Simulation summary

* reaction Rh(C2H4)2(Cp)* → Rh(C2H4)(Cp)* + C2H4* on Rh(111) precovered with 10.2 O per nm², surface cell area 1.57 nm²: r²SCAN+rVV10//rev-vdW-DF2 (remark: the same calculation in rev-vdW-DF2 missed its lab check on clean surfaces' barriers; any barrier to entering the layer is left out; the slab's lower magnetic state isn't used) apparent activation barrier, referenced to the gas-phase reactant -0.94 eV
* the reaction SiH3OC(CH3)(CHC(CH3)(O))* → acac* + SiH3* on Ru(0001), acac: acetylacetonate: RPBE//rev-vdW-DF2 (remark: it probably has a faster way to split; only an estimate, as no saddle converged; a reactant or product has no intact minimum) apparent activation barrier, referenced to the gas-phase reactant -0.91 eV
* I-transfer step from adsorbed AlH₂I to the Mo(110) surface, AlH₂I* → AlH₂* + I*: rev-vdW-DF2 (remark: this method missed its lab check) apparent activation barrier, referenced to the gas-phase reactant -3.70 eV